Calculated properties

| crystal | space group | case | method | remark | result |
|---|---|---|---|---|---|
| (Mg, W) co-doped BaZrO3 perovskite (1 Mg and 1 W on Zr sites per 8 f.u.) | - | stress-free C2/m structure, most stable ordering found, pseudocubic frame with a ≤ b ≤ c | PBEsol on r2SCAN+rVV10 geometries | not checked against measurements; its symmetry isn't settled | mean Born effective charge Z*_aa of W 8.23 e; site-averaged b-axis Born effective charge of tungsten 8.23 e; average Born effective charge of W along the c axis 6.54 e; mean Born effective charge Z*_aa of Mg 2.51 e; site-averaged b-axis Born effective charge of magnesium 2.51 e; average Born effective charge of Mg along the c axis 2.73 e |
| β-silicon nitride | P63/m, No. 176 | magnesium-magnesium pair (Mg_{Si}–Mg_{Si}), charge -2, atom: N with 1 N at 1.58 Å, 1 Si at 1.76 Å and 2 Mg at 2.03 to 2.04 Å, 2.0 Å from the defect | PBEsol ΔSCF on r2SCAN geometries | such values missed their lab check | nitrogen 1s core-electron binding energy minus its value at the same site in the defect-free lattice -0.29 eV; ΔE_B(N 1s) relative to the perfect-crystal N site average -0.58 eV |
| RuAl(110)/Pca2_1-Hf0.5Zr0.5O2(001)/RuAl(110) heterostructure under short-circuit boundary conditions | - | 8 cation planes thick, ordered alloy, CsCl-type RuAl strained to fit the film, abrupt single-domain model, polarization counted from cubic fluorite, with 1/2 F added for each outermost cation at its top interface, at the top electrode | RPBE on r2SCAN+rVV10 geometries | the same calculation in r2SCAN+rVV10 missed its lab check; includes any change in the interface's bonding | Φ_n(P away from electrode) − Φ_n(P toward electrode) -0.60 eV |
| monoclinic hafnia | - | calcium-fluorine pair (Ca_{Hf}–F_{i}), N↑ − N↓ equivalent to 1 μB at q = -2 and 0 μB at q = -3, higher-lying local minimum at q = -2 | r2SCAN meta-GGA | one charge is never the lowest (negative U); from an extrapolated curve; such values missed their lab check | E(q = -2, R_eq of q = -3) − E(q = -2, R_eq of q = -2) 1.32 eV; Huang–Rhys factor in charge state -2, starting from the geometry of charge state -3 40 |
| thermal-mode ALD Pt on Pt(111) (precursor: Pt(CH3)2(CO)2, co-reactant: N2O) | - | doses: 10 Pa for 2 s then 100 Pa for 10 s, with 5 s purges | a mean-field microkinetic model on optB88-vdW//rev-vdW-DF2 (worse than guessing on published processes) | this model missed its lab check; the model has no sink for the precursor's carbon, so any that stays limits growth; saturation is unsure, as dense layers rebuild the surface; self-limited growth, with solid C favoured | net growth per cycle of platinum at a deposition temperature of 300 °C 5.8 atoms/nm² |
| substitutional P on the Ni site in amorphous Ni50Zr50 | - | averaged over sites | PBEsol on r2SCAN geometries | not checked against measurements; a learned potential made the glass; only 2 sites gave a value | substitution energy relative to bulk P and bulk Ni -2.08 eV |
| (0001) Al0.25Ga0.75N capped with Al2O3 | - | O atom (bonded to 2 Al at 1.76 to 1.79 Å and 1 Ga at 2.06 Å; 2.5 Å from the defect's centre; 1.1 Å into the amorphous Al2O3 from the interface at the Ga face (0001) of Al0.25Ga0.75N) at an O vacancy (charge +2; 3.0 Å into the amorphous Al2O3 from the interface at the Ga face (0001) of Al0.25Ga0.75N) in a stack | r2SCAN ΔSCF on HSE06 geometries | atoms' shifts narrowly missed their lab check; one small model of the interface; the glass has partly ordered | O 1s XPS peak shift toward higher binding energy from the average position inside the amorphous Al2O3 before the defect is introduced 0.91 eV |
| OH-terminated α-cristobalite SiO2(101) with 4.9 OH nm⁻² as single silanols | - | reaction O-H* + GeH4 → O-GeH3* + H2 (first ligand exchange), slab area 1.63 nm² per cell | transition-state theory on HSE06-D3(BJ)//r2SCAN+rVV10 | r2SCAN+rVV10 missed its lab check on barriers | common logarithm of the reaction rate in s⁻¹ per open site under 1 Torr of reactant gas at 100 °C -20.4; common logarithm of the reaction rate in s⁻¹ per open site under 1 Torr of reactant gas at 200 °C -15.5; common logarithm of the reaction rate in s⁻¹ per open site under 1 Torr of reactant gas at 300 °C -12.3; common logarithm of the reaction rate in s⁻¹ per open site under 1 Torr of reactant gas at 400 °C -10.0; base-10 log of the elementary-step rate constant, in s⁻¹, from the adsorbed initial state at 100 °C -14.2; base-10 log of the elementary-step rate constant, in s⁻¹, from the adsorbed initial state at 200 °C -8.7 |
| C substituting for Si at the coincidence interface of tetragonal MoSi2(110) with N-terminated wurtzite AlN(000-1) | - | Γ = 1/0.71 atoms/nm², 4:9 interface supercell, twisted by 0.1°, AlN lattice strained -2.8% and -3.1% | RPBE | the same calculation in r2SCAN missed its lab check; an idealized interface, with no sites tried inside the AlN; the conductor would break within itself first; the fracture surfaces are metastable | ΔW_sep per solute atom (Rice-Wang), solute on the MoSi2 fracture surface, negative for embrittlement -1.49 eV |
| cubic STO | Pm-3m, No. 221 | indium dopant on a titanium site (In_{Ti}) | DD-RSH-CAM | this method missed its lab check | most positive thermodynamically stable charge state 1 e; lowest stable charge state -1 e |
| In-Zn-O in the amorphous phase (In:Zn at. ratio 1:1) | - | O atom (bonded to 3 In and 1 Zn; 2.82 Å from the defect) at an O vacancy holding two H (charge 0; as two H on metals; the missing O was bonded to 3 In; nearest metals In at 1.9 Å, In at 2.3 Å, In at 2.4 Å, Zn at 3.2 Å and Zn at 3.3 Å) | r2SCAN meta-GGA | not checked against measurements; a learned potential made the glass; includes a lasting rearrangement of the glass; with the core hole its sign may differ | O 1s binding energy shift in the initial-state approximation, relative to the O mean in the pristine film -0.07 eV; initial-state chemical shift of the O 1s XPS binding energy from the same atom's defect-free value -0.38 eV |
| (2×1)-reconstructed Ge(100) with one Cl on every dimer atom after Cl→F exchange of 1.6 per nm² | - | 1.28 nm^2 surface supercell | r2SCAN+rVV10 | - | mean net atomic charge (Bader) before modification, surface Ge that gains 1 added F neighbours 0.52 e; mean atoms-in-molecules (AIM) Bader charge after the modification for surface Ge having 1 added F in its coordination shell 0.72 e; d_bb(Ge–Ge), mean over intact back bonds, before modification, surface Ge bonded to 1 added F 2.473 Å; final mean length of surviving Ge–Ge back bonds at surface Ge coordinated by 1 added F 2.474 Å |
| outward diffusion of F at the Rh(100) surface | - | the most weakly bound atom of an adsorbed layer of 10.4 F atoms/nm² (6 per cell), with the others left on the surface, from its most stable site up to 2.15 Å deep to that on the surface | r2SCAN+rVV10 on rescaled rev-vdW-DF2 geometries | not checked against measurements; metastable, as a structure with another adatom moved lies lower; the saddle leads to a state with another adatom moved; not the effective barrier, as the route passes a lower minimum that would trap the atom | saddle-point energy relative to the initial site, ZPE not included 0.01 eV |
| initially bare ZrN(100), after adsorbing 9.5 Br per nm² | - | reaction Br(g) → Br(surface), 0.84 nm² cell | rev-vdW-DF2//r2SCAN+rVV10 | not checked against measurements | average ΔE of reaction over the coverage range from zero to the present coverage -3.37 eV |
| Cl/Si(100)-(2×1) with Cl-Si-Si-Cl dimers | - | etch step ClF3(g) → ClF (near the surface, with no covalent bond to it) + F (held as an anion, near the surface but with no covalent bond to it) + F (on the site's own Si), with the surface's Si-Si parted (the first reaction of ClF3 near the Si-Si dimer bond of (*Si)2(*SiCl)SiCl), supercell cross-section 1.18 nm² | rev-vdW-DF2//r2SCAN+rVV10 | r2SCAN+rVV10 missed its lab check on barriers; a spin crossing wasn't calculated; another bond may react more easily; the path was followed in a higher electronic state | E_a (from the adsorbed state) 0.16 eV; transition-state energy minus the sum of the isolated reactant energies -0.15 eV; reverse activation energy 0.46 eV; effective activation energy E_a,eff (greatest rise from any state to any later state) 0.16 eV |
| aqueous Si-C hydrolysis of low-k OSG (cluster model Si(OH)3-CH3) | - | dissociative (D) path, 6 added explicit waters, pure H2O | PBE0-D3(BJ)/SMD//B3LYP-D4 | this method missed its lab check; the change with temperature is unreliable | log10 of the reaction rate per bond in 1/s from the Eyring equation for pure water at 80 °C -15.5; log10 of the reaction rate per bond in 1/s from the Eyring equation for pure water at 160 °C -12.1 |
| amorphous Ga-Zn oxide (Ga:Zn = 2:1) | - | O atom (bonded to 2 Ga and 2 Zn; to 2 Ga and 1 Zn without the defect; 3.75 Å from the defect) at an O vacancy with one H 2.0 Å away (charge -1; as H on metal; the missing O was bonded to 2 Ga and 2 Zn; the metals nearest to the vacant site are Ga at 1.5 Å, Zn at 1.6 Å, Ga at 2.0 Å, Zn at 2.7 Å and Zn at 2.8 Å) | HSE06 on r2SCAN geometries | such values missed their lab check; a learned potential made the glass; metals trap two of the electrons; the sign means little, as η is near 1 | ¹⁷O quadrupole coupling constant (C_Q) -3.20 MHz |
| wurtzite aluminum nitride | P63mc, No. 186 | germanium-nitrogen pair (Ge_{Al}–N_{i}), charge -1, spin 1/2, about Cs symmetry, nucleus: Al with 4 N at 1.89 to 1.91 Å, 2.72 Å from the atom with the most spin, mean of 2 alike | DD-PBE0 on HSE06 geometries | this charge is never the stable one | aluminum-27 nuclear quadrupole coupling eQV_zz/h -1.71 MHz; Voronoi spin population of the atom 0.043 electrons |
| Ge (Fd-3m) with Zn on 3.12% of the Ge sites (1.4×10²¹ cm⁻³) | - | periodic array of neutral dopants, at the undoped r2SCAN lattice, no spin-orbit coupling, conduction band edge taken at L | TASK on r2SCAN geometries | not checked against measurements | host-core-aligned shift of the valence band maximum (VBM) with doping 0.356 eV; spectral weight P_Km(k) of the valence band edge state 89 %; Zn share of the VB edge 5.6 %; ΔE_C on doping (host-core aligned) 0.193 eV; unfolded weight at the conduction band edge E_c 92 %; percentage contribution of zinc to the conduction band minimum (CBM) 1.2 % |
| slab model of the orthorhombic Pca21 ZrO2 (011) surface (free-standing, 8 cation layers) | - | clean slab at -1.5% equibiaxial strain, polar axis along [001] | r2SCAN+rVV10 | not checked against measurements; it may have no barrier to the lower form; only metastable | vertical distance from cation layer 1 to cation layer 2, counted from the surface with positive bound charge 1.786 Å; vertical distance from cation layer 2 to cation layer 3, counted from the surface with positive bound charge 1.792 Å; vertical distance from cation layer 3 to cation layer 4, counted from the surface with positive bound charge 1.809 Å; vertical distance from cation layer 4 to cation layer 5, counted from the surface with positive bound charge 1.895 Å; vertical distance from cation layer 5 to cation layer 6, counted from the surface with positive bound charge 1.739 Å; vertical distance from cation layer 6 to cation layer 7, counted from the surface with positive bound charge 1.996 Å |
| elementary step Ru(acac)3* → Ru(acac)2* + acac* on Ru(0001) with 3.1 C2H5 nm⁻² preadsorbed | - | 1.59 nm² cell, acac: acetylacetonate | harmonic transition-state theory on RPBE//rev-vdW-DF2 | a lower path may have been missed; only an estimate, as no saddle converged; may be too fast, as any rise to the separated fragments isn't counted; the reactant is unbound in this method, so this means little | log10 of the forward rate constant in s⁻¹ at 200 °C -1.2; log10 of the forward rate constant in s⁻¹ at 300 °C 1.4; log10 of the forward rate constant in s⁻¹ at 400 °C 3.2 |
| wurtzite ZnO | P63mc | Cu on Zn's site next to Si on Zn's site, charge +2, spin 1/2, about C1 symmetry, nucleus: Cu with 3 O at 1.88 to 1.89 Å, part of the defect and with the most spin | DD-PBE0 on HSE06 geometries | transition-metal guests' couplings missed their lab check; the orbital term is left out, and may be large | dipolar ⁶³Cu hyperfine coupling A_dip (A∥ = A_iso + 2A_dip) -279 MHz |
| Ni | Fm-3m | kink in the B step (close-packed, with a triangular microfacet) on the (111) surface, unreconstructed, from the vicinal (9 11 5) surface with kinks 6.1 Å apart and terraces 7.1 Å wide | RPBE on rescaled PBEsol geometries | the same calculation in r2SCAN+rVV10 missed its lab check | energy cost of forming a single kink 192 meV; estimated mean separation of thermally excited kinks (25 °C, independent-kink approximation) 210 nm; estimated mean separation of thermally excited kinks (200 °C, independent-kink approximation) 14 nm; estimated mean separation of thermally excited kinks (400 °C, independent-kink approximation) 3.6 nm |
| 4H-silicon carbide | P63mc, No. 186 | silver dopant on a silicon site (Ag_{Si}), 4H polytype, charge 0, spin 3/2, on the hexagonal site of Si, about C3v symmetry, nucleus: C with 4 Si at 1.87 to 1.89 Å, 4.78 Å from the atom with the most spin, mean of 6 alike | HSE06 hybrid DFT | - | ¹³C hyperfine A-tensor eigenvalue closest to zero 2.60 MHz; ¹³C hyperfine tensor eigenvalue with the second-largest absolute value 2.68 MHz; principal ¹³C hyperfine coupling constant of largest magnitude 7.54 MHz; core spin-polarisation contribution to the ¹³C Fermi contact term -1.69 MHz |
| Hf0.5Zr0.5O2/SiO2 on a (001)-oriented silicon substrate | - | Zr atom (bonded to 6 O at 1.98 to 2.30 Å; 2.4 Å from the defect's centre; 3.2 Å into the amorphous Hf0.5Zr0.5O2 from the SiO2/Hf0.5Zr0.5O2 interface nearest the channel's lower face) at an O vacancy (charge +2; 0.9 Å into the amorphous Hf0.5Zr0.5O2 from the SiO2/Hf0.5Zr0.5O2 interface nearest the channel's lower face) in a stack | HSE06 ΔSCF | atoms' shifts narrowly missed their lab check; one small model of the interface; includes a wider rearrangement of the stack; atoms move off their sites; a final state kept from drawing electrons into an empty level | Zr 3d XPS peak shift toward higher binding energy from the average position inside the amorphous Hf0.5Zr0.5O2 before the defect is introduced 0.28 eV |
| interstitial Au in amorphous Al2O3 | - | q = 0, ensemble mean over amorphous models, lowest-energy site in each | r2SCAN meta-GGA | a learned potential made the glass | Bader charge of Au -0.15 e; total spin moment of the cell 1 Bohr magnetons |
| Al(C2H5)3 on the Al-terminated CuAl2(001) slab (θ phase, initial Cl adatom density 8.2 per nm²) | - | cell cross-section 1.46 nm^2 | r2SCAN+rVV10//rev-vdW-DF2 | a rough estimate, and no saddle | penetration barrier through the adlayer, relative to the gas-phase molecule 0.22 eV |
| BAs (F-43m) with Be on 1.56% of the B sites (5.7×10²⁰ cm⁻³) | - | periodic array of neutral dopants, at the undoped r2SCAN lattice, no spin-orbit coupling | LAK on r2SCAN geometries | not checked against measurements | E_V − E_F 0.242 eV; E_C − E_F 1.906 eV |
| an extra Ir atom in amorphous SrTiO3 | - | charge +3, mean over cells' lowest sites | r2SCAN meta-GGA | a learned potential made the glass | Bader charge of Ir 1.26 e; total spin moment of the cell 1 Bohr magnetons |
| β-gallium(III) oxide | - | hydrogen-oxygen pair (H_{i}–O_{i}), total spin moment of 0 μB in the +1 charge state and 1 μB in the 0 charge state | r2SCAN meta-GGA | one charge is never the lowest (negative U); this method missed its lab check | (+/0) thermodynamic transition level above the valence band edge 2.00 eV; (+/0) thermodynamic transition level below the conduction band edge 1.02 eV |
| interstitial Si near the interface of Si4O5N2 on Si(001) | - | 1.2 Å into the Si from interface 1, bonded to 1 N + 1 O + 1 Si at charge +2, bonded to 1 N + 3 Si at charge 0 | r2SCAN meta-GGA | one site in one model; the same calculation in HSE06 missed its lab check | (+2/0) charge transition level above the Si VBM 0.11 eV |
| bare NiSi (010) substrate (Pnma axes, b < a, c) | - | N atom (in C2H6N; bonded to 2 C, and to Si of the surface) of reacted Sn(NMe2)4 (split into C6H18N3Sn (on Ni and Si) and C2H6N (on Si)), adsorption density 0.44 nm⁻² | RPBE ΔSCF on r2SCAN+rVV10 geometries | not checked against measurements; the thin slab distorts; the surface is metastable, as it has a lower form; other products may be lower | work-function-corrected N 1s binding energy shift (adsorbate-free surface Φ added) from N bonded to 2 C and Sn in tetrakis(dimethylamido)tin(IV) vapour -0.52 eV |